| Compound | Symmetry | Functional | Remark | net magnetic moment μ [Bohr magnetons per atom] |
|---|---|---|---|---|
| Hf2V2Zn3 | No. 191 | r2SCAN | - | 0.00 |
| Ta3B | Cmcm | r2SCAN | - | 0.00 |
| NiAs2S4 | R-3m | r²SCAN+rVV10 | - | 0.00 |
| CaFe8As25 | Pm-3 | r2SCAN | - | 0.00 |
| Au2RuO5 | Amm2 | r2SCAN | - | 0.00 |
| CoMnSe3 | Pca21 | r²SCAN+rVV10 | - | 0.80 |
| PrPtPb | No. 216 | r2SCAN | 4f moments left out; the magnetic order is undecided | 0.19 |
| Lu4Cu4Mn3FeSc4O20 | No. 6 | r²SCAN+U | - | 0.00 |
| Ti2Ga2N | P-3m1 | r2SCAN | - | 0.00 |
| Mn2O3(OH) | No. 6 | r²SCAN+U | - | 0.00 |
| molybdenum monosulfide (MoS) | No. 62 | r²SCAN+rVV10 | - | 0.00 |
| AgSbTe2 | R-3m | r²SCAN+rVV10 | - | 0.00 |